Simulation summary

* rhombohedral V3Mn2Al2 [R-3m, No. 166], neutral vanadium-site vacancy (4-fold site), 28-atom cell: PBEsol+DMFT largest paramagnetic-state d-shell local moment at long times 2.447 μ_B, maximum instantaneous local moment of a d shell 2.941 μ_B
* tetragonal CaCrMnP2 [I-4m2, No. 119], Na atom occupying a Ca lattice site, 1 in 5: PBEsol+DMFT largest paramagnetic-state d-shell local moment at long times 1.575 μ_B, maximum instantaneous local moment of a d shell 2.383 μ_B
* Mn2Se3 [R-3]: PBEsol+DMFT largest paramagnetic-state d-shell local moment at long times 3.175 μ_B, maximum instantaneous local moment of a d shell 3.441 μ_B
* L21 ZrCo2Al, Ga atom occupying an Al lattice site, 1 in 8: PBEsol+DMFT largest paramagnetic-state d-shell local moment at long times 0.419 μ_B, maximum instantaneous local moment of a d shell 1.443 μ_B